Simulation summary

When NbNi2Zn (space group Fm-3m) is calculated with DFT (r2SCAN), the Re εr at 633 nm wavelength is 11 and the imaginary permittivity ε″ at 633 nm is 29.
When Y2AlSi3 (space group Fmmm) is calculated with DFT (r2SCAN), the Re εr at 633 nm wavelength is -10 and the imaginary permittivity ε″ at 633 nm is 25.
When La5ZnSe4 (space group I4/m) is calculated with r²SCAN+rVV10, the Re εr at 633 nm wavelength is -2.1 and the imaginary permittivity ε″ at 633 nm is 5.9.
We ran DFT (r2SCAN) on Mo2IrB2 (space group P4/mbm) and found that its Re εr at 633 nm wavelength is 9.5 and its imaginary permittivity ε″ at 633 nm is 28.
We ran DFT (r2SCAN) on YIrC2 (space group Amm2) and found that its Re εr at 633 nm wavelength is 11 and its imaginary permittivity ε″ at 633 nm is 12.
When Pd6Sn2As (space group P-62m) is calculated with DFT (r2SCAN), the Re εr at 633 nm wavelength is -6.4 and the imaginary permittivity ε″ at 633 nm is 24.
We ran DFT (r2SCAN) on VCr (space group Imma) and found that its Re εr at 633 nm wavelength is 15 and its imaginary permittivity ε″ at 633 nm is 24.
When CePdAl (space group P-62m) is calculated with DFT (r2SCAN), the Re εr at 633 nm wavelength is -2.5 and the imaginary permittivity ε″ at 633 nm is 19.
We ran DFT (r2SCAN) on MgRhCu (space group Imma) and found that its Re εr at 633 nm wavelength is -7.5 and its imaginary permittivity ε″ at 633 nm is 18.
We ran DFT (r2SCAN) on Mg2InSn2 (space group P4/mbm) and found that its Re εr at 633 nm wavelength is -32 and its imaginary permittivity ε″ at 633 nm is 43.
We ran DFT (r2SCAN) on PdGa4 (space group P-42_1c) and found that its Re εr at 633 nm wavelength is -21 and its imaginary permittivity ε″ at 633 nm is 31.
When Cu4Ag (space group Pmmn) is calculated with DFT (r2SCAN), the Re εr at 633 nm wavelength is -11 and the imaginary permittivity ε″ at 633 nm is 7.1.
We ran DFT (r2SCAN) on Pr2MoC2 (space group P4_2/mnm) and found that its Re εr at 633 nm wavelength is 3.3 and its imaginary permittivity ε″ at 633 nm is 15.
We ran DFT (r2SCAN) on VWMo (space group C2/m) and found that its Re εr at 633 nm wavelength is -0.31 and its imaginary permittivity ε″ at 633 nm is 26.
When Ca2Ni3PtSb4 (space group P-4m2) is calculated with DFT (r2SCAN), the Re εr at 633 nm wavelength is -2.9 and the imaginary permittivity ε″ at 633 nm is 9.6.
When Ca6Si2ON (space group Fm-3m) is calculated with DFT (r2SCAN), the Re εr at 633 nm wavelength is 7.6 and the imaginary permittivity ε″ at 633 nm is 2.0.